compound; space group; case; theory; mean atomic volume [A^3/atom]
ScSb3Se2Te4; R3m, no. 160; -; PBE+D3(BJ); 29.1
ZnGeSi2N4; I-4, no. 82; -; GGA-PBEsol; 11.2
AsGa2AlN4; P-4m2; at 9 GPa; LDA; 11.2
GeSi2O6; C2, no. 5; (001)-plane biaxial strain: -0.5%; CHGNet 0.3.0+D3(BJ) (machine-learned potential); 13.0
CuCoTiO4; Imma, no. 74; (001)-plane biaxial strain: -0.5%; GGA-PBEsol; 9.8
BaSrCaMgSn2O8; P3m1, no. 156; -; GGA-PBE; 15.6
Al5BN3As3; Cm, no. 8; at 3 GPa; PET-OMAD-S (machine-learned potential); 14.2
Cd2SSe; P3m1, no. 156; (0001)-plane biaxial strain: +0.75%; Stillinger-Weber (force field); 26.5
TiGeSiN4; Cm; -; optB88-vdW; 10.1
Gd2SeP; R-3m; -; SevenNet-l3i5 (machine-learned potential); 24.5
Fe4GeSi3; R3, no. 146; (0001)-plane biaxial strain: +2%; PET-OMat-S (machine-learned potential); 11.7
YLuO3; R3c, no. 161; +1.5% [11-20] uniaxial strain; GGA-PBEsol; 13.9
RuCu3; Fm-3m, no. 225; -; GGA-PBE; 12.7
Sr2PbHfO6; Fm-3m, no. 225; -; GGA-PBEsol; 14.4
AlB7P8; Imm2; at 1 GPa; optB88-vdW; 17.0
In6PNAs4; Pmm2, no. 25; -; PET-OMat-S (machine-learned potential); 26.4